We ran r2SCAN on BiGaO2 [#166] and found that its magnetic moment is 0.00 μB per atom. When Ca4LaBiTa2O12 [P21] is calculated with r2SCAN, the bulk modulus is 133 GPa. When LiIn4P3TeS [#160] (temperature: 300) is calculated with Boltzmann equation in PET-MAD, on a structure that the potential relaxed and DFT didn't, the mean lattice thermal conductivity at 300 K by the Boltzmann equation in a learned potential is 13.66 W/(m K), the lattice thermal conductivity in its best direction at 300 K by the Boltzmann equation in a learned potential is 19.65 W/(m K), the lattice thermal conductivity in its worst direction at 300 K by the Boltzmann equation in a learned potential is 1.68 W/(m K), the ratio of the best direction's lattice thermal conductivity to the worst's at 300 K by the Boltzmann equation in a learned potential is 11.69, the mean lattice thermal conductivity with one isotope of each element at 300 K by the Boltzmann equation in a learned potential is 13.90 W/(m K) and the mean width of the phonons, as a share of their frequency, at 300 K by the Boltzmann equation in a learned potential is 0.98 %. We ran r2SCAN on alpha-ThSiO4 and found that its density is 6.65 g/cm³, its energy above competing phases is -19 meV/atom and its cohesive energy is 7.29 eV/atom. Measurements on it find a density of 6.63 g/cm³ (α, zircon type (thorite), grown from tungstate melt). We ran HSE06 on CsYZnTe3 [Cmcm] and found that its calculated band gap is 2.19 eV. We ran HSE06 on Hg2MoO4 [#15] and found that its calculated band gap is 3.16 eV. When HfZrO4 [#65] is calculated with PBE0, the volume is 12.7 Å³ per atom. When La2SbTe [#166] (spin-orbit: if heavy) is calculated with the Boltzmann equation for a metal (on r²SCAN's electron-phonon coupling, with PBEsol's spin-orbit correction), the phonon-limited resistivity at 300 K is 22.23 μΩ cm, the phonon-limited resistivity at 300 K along the best direction in r2SCAN, with any correction for spin-orbit coupling is 22.19 μΩ cm, the ratio of the highest to the lowest resistivity by direction in r2SCAN, with any correction for spin-orbit coupling is 1.00, the mean free path of electrons at 300 K in r2SCAN, with any correction for spin-orbit coupling is 9.8 nm, the Drude lifetime of the electrons at 300 K in r2SCAN, with any correction for spin-orbit coupling is 14.3 fs and the resistivity at 300 K of a square wire 8 nm wide in r2SCAN, with any correction for spin-orbit coupling is 50.0 μΩ cm. We ran HSE06+D3 on Mo2AsTe4 [#164] (temperature: 300) and found that its share of the heat-carrying phonons' scattering that is by four-phonon collisions at 300 K by the Boltzmann equation in HSE06 is 6.4 % and its free path beyond which half of the heat is carried at 300 K by the Boltzmann equation in HSE06 is 78.4 nm. We ran r2SCAN on CdSc2O4 [#62] and found that its calculated band gap is 3.82 eV. We ran PBEsol on BaPd3Ge2 [#191] and found that its formation energy is -0.64 eV per atom. We ran HSE06 on ScAsS3 [#148] and found that its calculated band gap is 1.45 eV.